[DFT (r2SCAN)] Fe in bcc Mo at the Σ = 3 symmetric tilt boundary, GB plane (112), rotation axis [1-10], A = 0.73 nm² per solute (remark: not checked against measurements): solute segregation energy at the fracture surface, lowest-energy site of both surfaces, relative to a substitutional site in bulk Mo (negative means attraction to the surface) = -0.53 eV
[DFT (r2SCAN)] interfacial Hf at coincident Mo(110)/Ru(0001), solute coverage 1 atom per 1.05 nm², 15:16 coincidence cell, 24.7° rotation, Ru strained 3% and 0.9% (remark: not checked against measurements; an idealized interface, with no sites tried inside the Ru): solute segregation energy from a bulk Mo substitutional site to the Ru fracture surface (negative = favourable) = -0.26 eV
[DFT (r2SCAN)] In at the coincidence interface of Mo(110) with N-terminated TiN(111), one solute atom per 0.98 nm², matched at 14:13 surface cells, rotated by 0.8°, TiN strained by 0.2% and -2.7% (remark: not checked against measurements; an idealized interface, with no sites tried inside the TiN; the fracture surfaces are metastable): solute segregation energy to the free TiN fracture surface relative to a substitutional site in bulk Mo (negative if bound) = -2.52 eV